DFT results

δ-HfN, C-on-N substitution (C$_{\mathrm{N}}$), sublattice concentration 1/16 by MACE-MPA-0 (machine-learned potential) => energy of substitution 1.1 eV
Ge$_5$Si in I$\bar{4}$m2, Al-on-Si substitution (Al$_{\mathrm{Si}}$), sublattice concentration 1/5 by revPBE (remark: doubtful: it includes the strain energy of another functional's geometry) => energy of substitution 0.2 eV
AlZnScO$_4$ in R3m, Mg-on-Sc substitution (Mg$_{\mathrm{Sc}}$), sublattice concentration 1/4 by SevenNet-0 (machine-learned potential) => energy of substitution 3.8 eV
Al$_3$Ga$_5$N$_8$ in P3m1, Ge-on-Ga substitution (Ge$_{\mathrm{Ga}}$) (site 2 of 5), sublattice concentration 1/15 by r2SCAN+D3(BJ)-ATM (remark: doubtful) => energy of substitution 2.9 eV
SnSi$_3$C$_2$Ge$_2$ in P3m1, Ga-on-Sn substitution (Ga$_{\mathrm{Sn}}$), sublattice concentration 1/4 by DFT-r2SCAN => energy of substitution -1.0 eV
Sn$_3$Si$_5$ in R3m, In-on-Sn substitution (In$_{\mathrm{Sn}}$) (site 1 of 3), sublattice concentration 1/12 by SevenNet-0 (machine-learned potential) => energy of substitution 0.3 eV
GaInS$_2$ in R3m, Zn-on-Ga substitution (Zn$_{\mathrm{Ga}}$), sublattice concentration 1/7 by PBE+D3(BJ) => energy of substitution 0.7 eV
TiSrLiH$_6$ in F$\bar{4}$3m, Sn-on-Ti substitution (Sn$_{\mathrm{Ti}}$), sublattice concentration 1/4 by DFT-PBE (remark: doubtful: it includes the strain energy of another functional's geometry) => energy of substitution 0.8 eV
ZnMg$_3$O$_4$ in C2/m, In-on-Zn substitution (In$_{\mathrm{Zn}}$), sublattice concentration 1/4 by DFT-PBE => energy of substitution 2.3 eV
WMoAl10 in P312, In substituting for Al (site 3 of 5), 1 in 30 by DFT-PBE => energy of substitution 1.3 eV
Ga$_3$InSe$_3$S in P3m1, Hg-on-In substitution (Hg$_{\mathrm{In}}$), sublattice concentration 1/4 by DFT (LDA) (remark: doubtful: it includes the strain energy of another functional's geometry) => energy of substitution 1.3 eV
Si$_2$GeSn in P3m1, C-on-Ge substitution (C$_{\mathrm{Ge}}$) (next to 1 Si and 3 Sn), sublattice concentration 1/8 by PET-MAD-S 1.6 (machine-learned potential) => energy of substitution 1.4 eV
Pb$_6$S$_3$SeTe$_2$ in P2/m, Ag-on-Pb substitution (Ag$_{\mathrm{Pb}}$) (next to 4 S and 2 Te), sublattice concentration 1/12 by MACE-MPA-0 (machine-learned potential) => energy of substitution 0.8 eV
Zr$_4$HfN$_5$ in I4/m, O-on-N substitution (O$_{\mathrm{N}}$) (next to 2 Hf and 4 Zr), sublattice concentration 1/20 by PW91 (remark: doubtful: it includes the strain energy of another functional's geometry) => energy of substitution -1.0 eV
Zn$_7$MgO$_8$ in P3m1, F-on-O substitution (F$_{\mathrm{O}}$) (site 7 of 8), sublattice concentration 1/24 by DFT-r2SCAN => energy of substitution 0.4 eV
Ga2AlP2As in P3m1, C substituting for As, 1 in 4 by DFT-PBE => energy of substitution 2.3 eV
GaInPSb in R3m, Pb-on-In substitution (Pb$_{\mathrm{In}}$), sublattice concentration 1/7 by PET-OMat-S (machine-learned potential) => energy of substitution 0.8 eV
GeSi$_2$C$_2$Sn in P3m1, Ga-on-Ge substitution (Ga$_{\mathrm{Ge}}$), sublattice concentration 1/4 by PET-OMat-S (machine-learned potential) => energy of substitution 0.0 eV
GaS, Se-on-S substitution (Se$_{\mathrm{S}}$) in a sheet, sublattice concentration 1/18 by DFT-PBEsol => energy of substitution 0.2 eV
NiRuSi in Pm, Mn-on-Ni substitution (Mn$_{\mathrm{Ni}}$) (site 4 of 4), sublattice concentration 1/8 by SevenNet-l3i5 (machine-learned potential) => energy of substitution 0.2 eV
InBSb$_2$ in P$\bar{4}$m2, Ge-on-In substitution (Ge$_{\mathrm{In}}$), sublattice concentration 1/8 by DFT-PBE (remark: doubtful: it includes the strain energy of another functional's geometry) => energy of substitution 0.5 eV
WMoS$_2$Se$_2$ in P3m1, Te-on-Se substitution (Te$_{\mathrm{Se}}$) (next to 3 Mo), sublattice concentration 1/8 by MACE-MPA-0+D3(BJ) (machine-learned potential) => energy of substitution 0.8 eV
PdAs$_2$ in C2/c, Au-on-Pd substitution (Au$_{\mathrm{Pd}}$), sublattice concentration 1/18 by PET-MAD-S 1.6 (machine-learned potential) => energy of substitution 0.5 eV
NbSn$_2$TiS$_8$ in P3m1, Bi-on-Sn substitution (Bi$_{\mathrm{Sn}}$) (site 2 of 2), sublattice concentration 1/6 by MACE-MPA-0 (machine-learned potential) (remark: doubtful: it includes the strain energy of another functional's geometry) => energy of substitution 1.3 eV